Simulation summary

FeScLa2O6 (#148) by PBE+U => calculated band gap Eg 2.31 eV
V3Ta2Ge (#194) by DFT-PBE => calculated E_CBM − E_VBM over the mesh k-points only (may exceed the true Eg, taken as 0 if below 0.1 eV) 0.00 eV
SnGe3S2Se2 (#44) by rev-vdW-DF2 => lattice parameter a 5.643 Å, lattice parameter b 5.675 Å, unit cell dimension c 11.41 Å, theoretical density 5.079 g/cc, average nearest-neighbour interatomic distance 2.613 Å
TiVC2 (R-3m), -1% biaxial strain in the (11-20) plane by GFN1-xTB (tight binding) => atomic volume 9.0 Å³/atom
In5GaTe2Se4 (P3m1), +0.5% uniaxial strain along [11-20] by PBE+D3(BJ) => atomic volume 30.3 Å³/atom
Ge2SSe, two-dimensional (2D) nanosheet, +4% uniaxial strain along a shortest lattice vector by LAK (remark: doubtful) => E_vac − E_VBM 4.42 eV
ZrTi6N7 (C2/m) by GFN1-xTB (tight binding) => incompressibility 230 GPa
Mn3TiO6 (#146) by DFT-PBEsol => net magnetic moment μ 0.30 μB per atom